Calculated properties

Calculations on Ca6Mg5Al (space group Immm) with r2SCAN (remark: metallic, and in good metals electrons carry most of the heat) yield a K/G of 1.62, a longitudinal speed of sound of 5.39 km/s, a shear wave velocity of 3.14 km/s, a mean sound speed of 3.48 km/s, a Debye temperature of 333 K and a minimum phonon thermal conductivity of 0.67 W/(m K).

Calculations on PtSnSe (space group #29) with r2SCAN yield a K/G of 1.89, a longitudinal speed of sound of 4.38 km/s, a shear wave velocity of 2.44 km/s, a mean sound speed of 2.72 km/s, a Debye temperature of 293 K and a minimum phonon thermal conductivity of 0.68 W/(m K).

With r2SCAN, we obtain for BaPd$_3$In$_2$ (space group #191) (remark: metallic, and in good metals electrons carry most of the heat) a K/G of 2.21, a longitudinal speed of sound of 4.02 km/s, a shear wave velocity of 2.13 km/s, a mean sound speed of 2.38 km/s, a Debye temperature of 253 K and a minimum phonon thermal conductivity of 0.59 W/(m K).

Calculations on Ti$_6$Sn$_2$O (space group #164) with r2SCAN (remark: metallic, and in good metals electrons carry most of the heat) yield a K/G of 4.42, a longitudinal speed of sound of 5.26 km/s, a shear wave velocity of 2.19 km/s, a mean sound speed of 2.48 km/s, a Debye temperature of 293 K and a minimum phonon thermal conductivity of 0.84 W/(m K).

With r2SCAN, we obtain for Fe$_2$Zn (space group #63) (remark: metallic, and in good metals electrons carry most of the heat) a K/G of 2.46, a longitudinal speed of sound of 5.34 km/s, a shear wave velocity of 2.74 km/s, a mean sound speed of 3.07 km/s, a Debye temperature of 398 K and a minimum phonon thermal conductivity of 1.1 W/(m K).

Calculations on Ti5MnSb2 (space group I4/mcm) with r2SCAN (remark: metallic, and in good metals electrons carry most of the heat) yield a K/G of 1.77, a longitudinal speed of sound of 5.59 km/s, a shear wave velocity of 3.17 km/s, a mean sound speed of 3.53 km/s, a Debye temperature of 403 K and a minimum phonon thermal conductivity of 0.98 W/(m K).

Calculations on BiMn2PtO8 (space group Cmmm) with r2SCAN+U (remark: metallic, and in good metals electrons carry most of the heat) yield a K/G of 2.43, a longitudinal speed of sound of 6.30 km/s, a shear wave velocity of 3.25 km/s, a mean sound speed of 3.63 km/s, a Debye temperature of 486 K and a minimum phonon thermal conductivity of 1.4 W/(m K).

Calculations on Rb2SnSi3O9 (space group P63/m) with r2SCAN yield a K/G of 1.61, a longitudinal speed of sound of 6.04 km/s, a shear wave velocity of 3.52 km/s, a mean sound speed of 3.91 km/s, a Debye temperature of 480 K and a minimum phonon thermal conductivity of 1.2 W/(m K).

Calculations on C$_{10}$H$_{18}$N$_2$O$_2$ (space group #2) with r2SCAN+rVV10 yield a K/G of 2.18, a longitudinal speed of sound of 3.82 km/s, a shear wave velocity of 2.04 km/s, a mean sound speed of 2.28 km/s, a Debye temperature of 332 K and a minimum phonon thermal conductivity of 1.1 W/(m K).

With r2SCAN, we obtain for Hf4InGaP2 (space group P-6m2) (remark: metallic, and in good metals electrons carry most of the heat) a K/G of 1.83, a longitudinal speed of sound of 4.54 km/s, a shear wave velocity of 2.55 km/s, a mean sound speed of 2.84 km/s, a Debye temperature of 313 K and a minimum phonon thermal conductivity of 0.73 W/(m K).

Calculations on Y$_2$Sc$_2$Ge$_2$O (space group #139) with r2SCAN (remark: metallic, and in good metals electrons carry most of the heat) yield a K/G of 1.51, a longitudinal speed of sound of 5.98 km/s, a shear wave velocity of 3.54 km/s, a mean sound speed of 3.92 km/s, a Debye temperature of 432 K and a minimum phonon thermal conductivity of 0.99 W/(m K).

Calculations on KNaNdNbO$_5$ (space group #129) with r2SCAN yield a K/G of 2.06, a longitudinal speed of sound of 5.43 km/s, a shear wave velocity of 2.95 km/s, a mean sound speed of 3.29 km/s, a Debye temperature of 396 K and a minimum phonon thermal conductivity of 1.0 W/(m K).